Q: What does RPBE//rev-vdW-DF2 give for CHCHCCHCHCHCCH(ads) → CHCCHCHCHCCH(ads) + CH(ads) on Rh(100) (remark: not checked against measurements)?
A: The ΔE_r (each adsorbed species calculated separately) is -0.52 eV.

Q: What does r²SCAN+rVV10//rev-vdW-DF2 give for the reaction cyclo[CH(O)CHCHCHCHCH]* + O* → cyclo[CCHCHCH(O)CHCH]* + OH* on Ir(100) (remark: the same calculation in rev-vdW-DF2 missed its lab check; the barrier may be too low, as DFT didn't follow the whole path; a lower minimum lies just before the saddle)?
A: The transition-state energy relative to the separately adsorbed reactants is 1.34 eV.

Task: estimate the RPBE//r²SCAN+rVV10 result for the reaction BCl3 → BCl2* + Cl* (dissociative adsorption) on bare α-Al2O3(0001) (1.37 nm² cell) (remark: r2SCAN+rVV10 missed its lab check on barriers; the product has a lower form).
Answer: activation energy for the back reaction 0.44 eV

Q: What does rev-vdW-DF2 give for an ordered monolayer of the thiol C8H18S (R-SH → RS* + H*, R = octyl, H* on a surface anion) on (001) face of bare monoclinic ZrO2 (1-molecule cell, 3.73 molecules/nm²)?
A: The number of tail bonds in the gauche conformation is 0 per cell, the average number of molecule–surface bonds is 2 per molecule and the mean S_ads–Zr_surf bond length is 2.79 Å.

Task: estimate the HSE06+rVV10 on r²SCAN+rVV10 geometries result for a single Mn adatom on freestanding graphene with one C vacancy, lattice expanded 2% in both in-plane directions (remark: the same calculation in r2SCAN+rVV10 missed its lab check).
Answer: energy of the lowest-energy site referenced to the adatom on the pristine sheet -5.50 eV and ΔE_TS for passing through the sheet (ref. adatom on pristine sheet) -3.38 eV

Q: What does r²SCAN+rVV10//rev-vdW-DF2 give for N2O(a) → NO(a) + N(a) on Ru(0001) precovered with 2.9 trimethylenemethane/nm² (1.02 nm² cell, tmm: trimethylenemethane) (remark: not checked against measurements)?
A: The ΔE_r (each adsorbed species calculated separately) is -2.10 eV.

Task: estimate the r²SCAN-D4//ωB97X-D3(BJ) result for the capture of a free electron by vapor-phase YCl2(NiPr2) with dissociation to YCl2⁻ + NiPr2 (remark: not checked against measurements).
Answer: 0 K thermochemical threshold energy 2.55 eV

Task: estimate the r2SCAN result for cubic scandium trialuminide (space group Pm-3m) (L1_2, 8 GPa constant pressure, tensile load along [100], other stress components relaxed, stress and strain referenced to the state under pressure) (remark: past the first instability in r2SCAN).
Answer: transverse strain perpendicular to the loading direction and to [010] at 17.5% tensile strain -2.8 %, transverse strain perpendicular to the loading direction and to [010] at 20% tensile strain -3.1 %, transverse strain perpendicular to the loading direction and to [010] at 22.5% tensile strain -3.3 %, transverse strain perpendicular to the loading direction and to [010] at 25% tensile strain -3.5 %, transverse strain perpendicular to the loading direction and to [010] at 27.5% tensile strain -3.8 % and transverse strain perpendicular to the loading direction and to [010] at 30% tensile strain -4.1 %

Q: What does optB88-vdW//rev-vdW-DF2 give for the reaction Al(CH3CH(CH2)CH3)(MeCp)* → Al(MeCp)* + CH3CH(CH2)CH3* on Al-terminated D023-ZrAl3(110) (remark: the same calculation in rev-vdW-DF2 missed its lab check; the saddle has no imaginary mode on a rigid slab)?
A: The activation energy from the adsorbed reactant is 0.18 eV.

Q: What does ωB97M-V//r²SCAN+rVV10 give for the ligand transfer F* + BCl3 → Cl* + BFCl2, which hands Cl to a top Al atom (originally bonded to 5 F; already with 1 Cl in place of as many F) on α-AlF3(01-12), five-coordinated site (1.92 nm² surface cell) (remark: not checked against measurements; other bonds change too)?
A: The pre-reaction adsorption energy, negative for a bound state is -0.86 eV.

Task: estimate the HSE06-D3(BJ)//r²SCAN+rVV10 result for the reaction CH3* + H* → CH4(g) (recombinative desorption) at facing atoms of two dimer rows (Ge-CH3 and Ge-H) on Ge(001)-(2×1), bare except at the reaction site (2.56 nm² surface cell) (remark: not checked against measurements).
Answer: ΔE_rxn (separated products) 0.44 eV, ΔE_r to the adsorbed product state, prior to desorption 0.23 eV and desorption energy of the gaseous product 0.22 eV

Task: estimate the RPBE result for a cluster of 3 Mg atoms on the clean β-Mo2N(001) surface (putative global minimum, unreacted with the surface) (remark: the same calculation in r2SCAN+rVV10 missed its lab check).
Answer: island binding energy per atom with respect to well-separated adatoms (> 0 if bound) 0.25 eV, binding energy of one atom to the rest of the adsorbed cluster, relative to an isolated adatom (positive if bound) 0.45 eV, formation energy per atom relative to the bulk metal -0.07 eV and per-atom atomization energy of the supported cluster, to free atoms and the bare surface 1.41 eV

Task: estimate the RPBE//rev-vdW-DF2 result for atomic H adsorbed on Si-terminated CoSi2(111) precovered with 2.7 (Cp) per nm² (surface cell area 1.49 nm²) (remark: the same calculation in rev-vdW-DF2 missed its lab check on clean surfaces; the search may have missed a lower arrangement of the layer; the clean surface's cell may differ in width).
Answer: change in adsorption energy relative to the clean surface (positive = weaker binding) 0.03 eV

Task: estimate the RPBE//r²SCAN+rVV10 result for the etch step (*O)SiF3 + HF(g) + MeOH(g) → *OH + CH3OH(g) + SiF4(g) (HF breaking the last Si-O back bond, with MeOH as the proton's relay; once the site has reacted with 2 HF) on single-silanol-terminated (101) surface of α-cristobalite SiO2 with a hydroxyl density of 4.9 nm⁻² (1.63 nm² surface cell) (remark: not checked against measurements).
Answer: coadsorption energy E_coads of both reactant molecules (negative = bound) -0.32 eV, energy of the separated products relative to the separated reactants -0.46 eV, energy of the separated products relative to the separated reactants for the best site found -0.53 eV, reaction energy ΔE_r (free reactants to adsorbed products, desorption excluded) -0.55 eV and ΔE for desorbing both volatile reaction products 0.10 eV

Q: What does HSE06 give for a Bi atom occupying an In lattice site in bixbyite indium oxide (charge +1, spin 1/2, on the In site with 6 O at a mean 2.19 Å, about C2 symmetry, nucleus: O with 1 Bi at 2.17 Å and 3 In at 2.21 to 2.26 Å, 2.17 Å from the atom with the most spin, mean of 2 alike)?
A: The principal component of A(¹⁷O) with the smallest absolute value is -41.0 MHz, the ¹⁷O A-tensor eigenvalue of intermediate magnitude is -41.2 MHz, the ¹⁷O A-tensor eigenvalue of largest magnitude is -110 MHz and the core correction A_1c to the ¹⁷O Fermi-contact hyperfine coupling is 19.1 MHz.

Q: What does HSE06 on r²SCAN geometries give for a Ga atom (bonded to 4 O; 3.63 Å from the defect) at an O vacancy (charge +2; the missing O was bonded to 1 In, 1 Ga and 1 Zn; nearest metals Zn at 2.7 Å, Zn at 2.7 Å, Ga at 2.8 Å, In at 3.1 Å and Ga at 3.6 Å) in amorphous multicomponent oxide with In, Ga and Zn cations in a mole ratio of 2:1:2 (remark: such values missed their lab check; a learned potential made the glass; includes a lasting rearrangement of the glass)?
A: The ⁷¹Ga quadrupole coupling constant (C_Q) is 19.7 MHz.

Task: estimate the HSE06 result for Fe on Al's site in GaAlSb2 (space group P-4m2) (an ordered alloy) (remark: this method missed its lab check).
Answer: highest stable charge state 0.00 e and lowest stable net charge -1 e

Task: estimate the PBEsol at r²SCAN's lattice result for a F atom occupying an O lattice site next to a N atom occupying an O lattice site in wurtzite zinc oxide (space group P63mc) (defect charge +1, Cs point symmetry).
Answer: mean separation of the defect's nitrogen atom from 2 neighbouring zinc atoms 1.898 Å and mean separation of the defect's fluorine atom from 3 neighbouring zinc atoms 2.147 Å

Q: What does HSE06 on r²SCAN geometries give for an O atom (neighbours Zn at 1.97 Å (which has 4 O), Zn at 1.98 Å (3 O), Zn at 2.07 Å (4 O), In at 2.31 Å (5 O); 2.62 Å from the defect) at an O vacancy holding one H (charge +1; as H on metal; the missing O was bonded to 2 In and 2 Zn; nearest metals Zn at 1.9 Å, Zn at 2.2 Å, In at 2.4 Å, In at 2.4 Å and Zn at 3.1 Å) in amorphous oxide of In and Zn in the atomic ratio 1:3 (remark: such values missed their lab check; a learned potential made the glass)?
A: The oxygen-17 quadrupolar coupling C_Q is 1.91 MHz and the quadrupolar asymmetry is 0.58.

Task: estimate the BEEF-vdW on rescaled rev-vdW-DF2 geometries result for one Sn dopant at a first-layer Ti lattice site of the Ti(0001) slab (remark: the same calculation in rev-vdW-DF2 missed its lab check on pure metals; magnetic, but relaxed without spin).
Answer: substitution energy E_sub (Sn from solid α-Sn, Ti to solid Ti) -2.21 eV

Task: estimate the rev-vdW-DF2 result for outward migration of F at the Si-terminated (111) face of C54-phase TiSi2 (axes a < b < c, 1.5 F atoms/nm², from its most stable site 2.15 to 4.3 Å deep to that up to 2.15 Å deep) (remark: not checked against measurements; the clean surface is partly reconstructed; a host atom moved far off its site; a lower route may have been missed; not the effective barrier, as the route passes a lower minimum that would trap the atom).
Answer: energy of the saddle point relative to the starting site, without zero-point energy 0.72 eV

Q: What does r²SCAN+rVV10 give for the removal of one surface atom as MoBr5(g) on Mo(211) slab, initially bare, with Br surface coverage of 8.3 atoms per square nanometre (0.97 nm² surface cell) (remark: not checked against measurements; an upper bound; r2SCAN+rVV10's magnetism here may be an artefact)?
A: The ΔE_rem (minimum over sites found, any ligands supplied by the surface) is 11.06 eV.

Task: estimate the PBEsol on HSE06 geometries result for Au on Si's site next to Se on Si's site in diamond cubic Si (space group Fd-3m) (charge +1, spin 1, about C3v symmetry, nucleus: Se with 3 Si at 2.42 to 2.43 Å and 1 Au at 2.74 Å, part of the defect, 2.74 Å from the atom with the most spin) (remark: the ground state is unsure).
Answer: net unpaired spin inside the atomic Voronoi polyhedron 0.020 electrons

Task: estimate the DD-PBE0 on HSE06 geometries result for Al on Si's site next to B on Si's site in Si2N2O (space group Cmc21) (charge +1, spin 3/2, about C1 symmetry, nucleus: O with 2 Si at 1.60 to 1.64 Å, 4.62 Å from the atom with the most spin).
Answer: ¹⁷O isotropic hyperfine coupling constant -4.22 MHz, A_dip(¹⁷O) (A∥ = A_iso + 2A_dip) -1.65 MHz, quadrupolar coupling constant χ of oxygen-17 -5.17 MHz and net unpaired spin inside the atomic Voronoi polyhedron 0.025 electrons